{"formula": "tetragonal Ru3OsTa12", "sg": "I4/mmm, #139", "xc": "PET-OMat-S (machine-learned potential)", "modulus of rigidity (Hill average) [GPa]": 87.69, "E_VRH [GPa]": 232.6, "maximum phonon frequency at Γ (simulation cell) [cm-1]": 192.4, "enthalpy of mixing ΔH_mix from the P4/mmm end members Ta3Ru and Ta3Os [meV per atom]": -0.578, "Poisson's ratio from the Hill-averaged bulk and shear moduli": 0.326, "aggregate compressional wave velocity VP [km/s]": 4.588}
{"formula": "monoclinic Pd8Fe2Cr", "sg": "C2/m, #12", "xc": "PET-OMat-S (machine-learned potential)", "remark": "not the ground state", "modulus of rigidity (Hill average) [GPa]": 56.15, "E_VRH [GPa]": 147.2, "Poisson's ratio from the Hill-averaged bulk and shear moduli": 0.311, "aggregate compressional wave velocity VP [km/s]": 4.435, "transverse elastic wave velocity in the polycrystal [km/s]": 2.324, "Debye temperature derived from elastic moduli [K]": 315.6}
{"formula": "orthorhombic CuLuO3", "sg": "Pnma, #62", "xc": "GGA-PBEsol", "modulus of rigidity (Hill average) [GPa]": 64.21, "E_VRH [GPa]": 168.3, "Poisson's ratio from the Hill-averaged bulk and shear moduli": 0.311, "aggregate compressional wave velocity VP [km/s]": 5.125, "transverse elastic wave velocity in the polycrystal [km/s]": 2.686}
{"formula": "monoclinic Ga3In2P2Sb3", "sg": "Cm, #8", "xc": "GGA-PBEsol", "modulus of rigidity (Hill average) [GPa]": 31.00, "E_VRH [GPa]": 78.55, "Poisson's ratio from the Hill-averaged bulk and shear moduli": 0.267, "Vickers hardness predicted by an empirical model [GPa]": 4.681, "aggregate compressional wave velocity VP [km/s]": 4.276, "transverse elastic wave velocity in the polycrystal [km/s]": 2.411}
{"formula": "Sc2TiVO6", "sg": "R3", "xc": "GGA-PBEsol", "remark": "not the ground state", "modulus of rigidity (Hill average) [GPa]": 82.04, "E_VRH [GPa]": 216.4, "C11 [GPa]": 324.5, "C12 [GPa]": 175.2}
{"formula": "orthorhombic Hf2Co4Si3Ge", "sg": "Amm2, #38", "xc": "SevenNet-l3i5 (machine-learned potential)", "modulus of rigidity (Hill average) [GPa]": 54.43, "E_VRH [GPa]": 148.6, "maximum phonon frequency at Γ (simulation cell) [cm-1]": 457.9, "enthalpy of mixing ΔH_mix from the I4/mmm end members Co2HfSi2 and Co2HfGe2 [meV per atom]": -10.05, "Poisson's ratio from the Hill-averaged bulk and shear moduli": 0.365, "aggregate compressional wave velocity VP [km/s]": 5.301}
{"formula": "IrRuRh3Pt2", "sg": "Cm", "xc": "PET-OMAD-S (machine-learned potential)", "modulus of rigidity (Hill average) [GPa]": 173.5, "E_VRH [GPa]": 438.5, "maximum phonon frequency at Γ (simulation cell) [cm-1]": 220.3, "enthalpy of mixing ΔH_mix from the C2/m end members Ru2Rh3Pt2 and Ir2Rh3Pt2 [meV per atom]": -4.844, "Poisson's ratio from the Hill-averaged bulk and shear moduli": 0.264, "aggregate compressional wave velocity VP [km/s]": 5.660}
{"formula": "monoclinic Sn2Ge3Se4Te", "sg": "Cm, #8", "xc": "GGA-PBEsol", "modulus of rigidity (Hill average) [GPa]": 25.90, "E_VRH [GPa]": 64.65, "Poisson's ratio from the Hill-averaged bulk and shear moduli": 0.248, "aggregate compressional wave velocity VP [km/s]": 3.576, "transverse elastic wave velocity in the polycrystal [km/s]": 2.070, "Debye temperature derived from elastic moduli [K]": 234.9}
{"formula": "orthorhombic Zr3Nb2HfGeSi2", "sg": "Amm2, #38", "xc": "PET-MAD-S 1.6 (machine-learned potential)", "modulus of rigidity (Hill average) [GPa]": 64.49, "E_VRH [GPa]": 166.0, "maximum phonon frequency at Γ (simulation cell) [cm-1]": 376.1, "Poisson's ratio from the Hill-averaged bulk and shear moduli": 0.287, "aggregate compressional wave velocity VP [km/s]": 5.340, "transverse elastic wave velocity in the polycrystal [km/s]": 2.919}
{"formula": "monoclinic Ni4RuCo3Si4", "sg": "Pm, #6", "xc": "MACE-MPA-0 (machine-learned potential)", "modulus of rigidity (Hill average) [GPa]": 64.04, "E_VRH [GPa]": 173.3, "maximum phonon frequency at Γ (simulation cell) [cm-1]": 388.8, "enthalpy of mixing ΔH_mix from the Pnma end members CoNiSi and RuNiSi [meV per atom]": 25.55, "Poisson's ratio from the Hill-averaged bulk and shear moduli": 0.353, "aggregate compressional wave velocity VP [km/s]": 6.052}
{"formula": "MgPo", "sg": "F-43m", "xc": "r²SCAN", "modulus of rigidity (Hill average) [GPa]": 11.46, "E_VRH [GPa]": 30.74, "C11 [GPa]": 41.48, "C12 [GPa]": 27.60, "C44 [GPa]": 16.04, "Poisson's ratio from the Hill-averaged bulk and shear moduli": 0.341}
{"formula": "tetragonal Cu3PdPt2", "sg": "P4/mmm, #123", "xc": "EAM (force field)", "modulus of rigidity (Hill average) [GPa]": 50.21, "E_VRH [GPa]": 137.2, "C11 [GPa]": 257.5, "C12 [GPa]": 112.9, "C13 [GPa]": 154.2, "C33 [GPa]": 191.6}
{"formula": "SrPt2In3", "sg": "Cmcm", "xc": "PET-MAD-S 1.6 (machine-learned potential)", "modulus of rigidity (Hill average) [GPa]": 30.21, "E_VRH [GPa]": 80.81, "Poisson's ratio from the Hill-averaged bulk and shear moduli": 0.338, "aggregate compressional wave velocity VP [km/s]": 3.500, "transverse elastic wave velocity in the polycrystal [km/s]": 1.733, "Debye temperature derived from elastic moduli [K]": 204.8}
{"formula": "monoclinic Hg3SSe2", "sg": "Cc, #9", "xc": "GGA-PBEsol", "modulus of rigidity (Hill average) [GPa]": 14.68, "E_VRH [GPa]": 40.40, "Poisson's ratio from the Hill-averaged bulk and shear moduli": 0.376, "aggregate compressional wave velocity VP [km/s]": 3.050, "transverse elastic wave velocity in the polycrystal [km/s]": 1.360, "Debye temperature derived from elastic moduli [K]": 151.2}
{"formula": "Ta2AgPd3Cu2", "sg": "I4/mmm", "xc": "MACE-MPA-0 (machine-learned potential)", "modulus of rigidity (Hill average) [GPa]": 52.09, "E_VRH [GPa]": 140.1, "maximum phonon frequency at Γ (simulation cell) [cm-1]": 201.9, "enthalpy of mixing ΔH_mix from the P4/mmm end members TaAg2Cu and TaPd2Cu [meV per atom]": 5.404, "Poisson's ratio from the Hill-averaged bulk and shear moduli": 0.344, "aggregate compressional wave velocity VP [km/s]": 4.217}
{"formula": "monoclinic AlGa2In3As6", "sg": "C2, #5", "xc": "GGA-PBEsol", "modulus of rigidity (Hill average) [GPa]": 32.58, "E_VRH [GPa]": 83.18, "Poisson's ratio from the Hill-averaged bulk and shear moduli": 0.276, "Vickers hardness predicted by an empirical model [GPa]": 4.920}
{"formula": "orthorhombic CoZr3Si2", "sg": "Pnma, #62", "xc": "SevenNet-l3i5 (machine-learned potential)", "modulus of rigidity (Hill average) [GPa]": 45.84, "E_VRH [GPa]": 124.0, "Poisson's ratio from the Hill-averaged bulk and shear moduli": 0.353, "aggregate compressional wave velocity VP [km/s]": 5.775, "transverse elastic wave velocity in the polycrystal [km/s]": 2.754, "Debye temperature derived from elastic moduli [K]": 353.2}
{"formula": "rhombohedral La2S3", "sg": "R-3c, #167", "xc": "r²SCAN", "modulus of rigidity (Hill average) [GPa]": 18.94, "E_VRH [GPa]": 51.35, "C11 [GPa]": 97.92, "C12 [GPa]": 62.21, "C13 [GPa]": 43.56, "C33 [GPa]": 63.50}
{"formula": "monoclinic CrNbTe5", "sg": "P2_1/m, #11", "xc": "PET-OMat-S (machine-learned potential)", "modulus of rigidity (Hill average) [GPa]": 11.55, "E_VRH [GPa]": 29.17, "Poisson's ratio from the Hill-averaged bulk and shear moduli": 0.263, "aggregate compressional wave velocity VP [km/s]": 2.336, "transverse elastic wave velocity in the polycrystal [km/s]": 1.326, "Debye temperature derived from elastic moduli [K]": 144.1}
{"formula": "orthorhombic Ag5Au2Pd", "sg": "Pbam, #55", "xc": "PET-OMat-S (machine-learned potential)", "modulus of rigidity (Hill average) [GPa]": 26.91, "E_VRH [GPa]": 74.34, "Poisson's ratio from the Hill-averaged bulk and shear moduli": 0.381}
{"formula": "tetragonal RhCaSiN", "sg": "P4/nmm, #129", "xc": "MACE-MPA-0 (machine-learned potential)", "modulus of rigidity (Hill average) [GPa]": 49.32, "E_VRH [GPa]": 128.5, "C11 [GPa]": 147.0, "C12 [GPa]": 79.66, "C13 [GPa]": 82.84, "C33 [GPa]": 205.8}
{"formula": "hexagonal HfK2F6", "sg": "P-62m, #189", "xc": "r²SCAN", "modulus of rigidity (Hill average) [GPa]": 30.45, "E_VRH [GPa]": 78.60, "C11 [GPa]": 104.4, "C12 [GPa]": 48.44, "C13 [GPa]": 27.79, "C33 [GPa]": 148.1}
{"formula": "orthorhombic PdCs2S2", "sg": "Cmc2_1, #36", "xc": "PET-OMAD-S (machine-learned potential)", "modulus of rigidity (Hill average) [GPa]": 7.91, "E_VRH [GPa]": 21.95, "Poisson's ratio from the Hill-averaged bulk and shear moduli": 0.387, "aggregate compressional wave velocity VP [km/s]": 2.925, "transverse elastic wave velocity in the polycrystal [km/s]": 1.256, "Debye temperature derived from elastic moduli [K]": 137.7}
{"formula": "Zn2GaNO2", "sg": "Cmc21", "xc": "SevenNet-0 (machine-learned potential)", "modulus of rigidity (Hill average) [GPa]": 50.33, "E_VRH [GPa]": 134.8, "Poisson's ratio from the Hill-averaged bulk and shear moduli": 0.339, "aggregate compressional wave velocity VP [km/s]": 6.088, "transverse elastic wave velocity in the polycrystal [km/s]": 3.005, "Debye temperature derived from elastic moduli [K]": 435.8}
{"formula": "triclinic CoZn3Te4O12", "sg": "P-1, #2", "xc": "MACE-MPA-0 (machine-learned potential)", "modulus of rigidity (Hill average) [GPa]": 35.70, "E_VRH [GPa]": 95.20, "maximum phonon frequency at Γ (simulation cell) [cm-1]": 651.5, "enthalpy of mixing ΔH_mix from the Pnma end members CoTeO3 and ZnTeO3 [meV per atom]": 2.696, "Poisson's ratio from the Hill-averaged bulk and shear moduli": 0.333, "aggregate compressional wave velocity VP [km/s]": 4.767}
{"formula": "monoclinic Cu2AuAgF12", "sg": "C2, #5", "xc": "SevenNet-l3i5 (machine-learned potential)", "modulus of rigidity (Hill average) [GPa]": 18.45, "E_VRH [GPa]": 48.78, "maximum phonon frequency at Γ (simulation cell) [cm-1]": 482.9, "enthalpy of mixing ΔH_mix from the P312 end members AgCuF6 and AuCuF6 [meV per atom]": -9.860, "Poisson's ratio from the Hill-averaged bulk and shear moduli": 0.322, "aggregate compressional wave velocity VP [km/s]": 3.645}
{"formula": "monoclinic GaAgP2S6", "sg": "C2, #5", "xc": "PET-OMat-S+D3(BJ) (machine-learned potential)", "modulus of rigidity (Hill average) [GPa]": 14.42, "E_VRH [GPa]": 37.47, "Poisson's ratio from the Hill-averaged bulk and shear moduli": 0.299}
{"formula": "cubic BiAg3O4", "sg": "P-43n, #218", "xc": "MACE-MPA-0 (machine-learned potential)", "modulus of rigidity (Hill average) [GPa]": 12.73, "E_VRH [GPa]": 36.30, "maximum phonon frequency at Γ (simulation cell) [cm-1]": 363.8, "Poisson's ratio from the Hill-averaged bulk and shear moduli": 0.426, "aggregate compressional wave velocity VP [km/s]": 3.432, "transverse elastic wave velocity in the polycrystal [km/s]": 1.234}
{"formula": "monoclinic TiNb2C3", "sg": "C2/m, #12", "xc": "SevenNet-l3i5 (machine-learned potential)", "modulus of rigidity (Hill average) [GPa]": 174.5, "E_VRH [GPa]": 433.6, "Poisson's ratio from the Hill-averaged bulk and shear moduli": 0.242, "aggregate compressional wave velocity VP [km/s]": 8.707, "transverse elastic wave velocity in the polycrystal [km/s]": 5.078, "Debye temperature derived from elastic moduli [K]": 753.3}
{"formula": "tetragonal PtV7", "sg": "I4/mmm, #139", "xc": "MACE-MPA-0 (machine-learned potential)", "modulus of rigidity (Hill average) [GPa]": 62.54, "E_VRH [GPa]": 170.8, "C11 [GPa]": 290.7, "C12 [GPa]": 181.2, "C13 [GPa]": 168.8, "C33 [GPa]": 292.6}
{"formula": "Ca2PdIn8", "sg": "P4/mmm", "xc": "PET-MAD-S 1.6 (machine-learned potential)", "modulus of rigidity (Hill average) [GPa]": 24.79, "E_VRH [GPa]": 63.23, "C11 [GPa]": 82.26, "C12 [GPa]": 23.79, "C13 [GPa]": 33.66, "C33 [GPa]": 75.81}
{"formula": "trigonal PdCo6Fe", "sg": "P3m1, #156", "xc": "EAM (force field)", "modulus of rigidity (Hill average) [GPa]": 54.72, "E_VRH [GPa]": 148.6, "C11 [GPa]": 243.3, "C12 [GPa]": 156.7, "C13 [GPa]": 116.6, "C33 [GPa]": 304.1}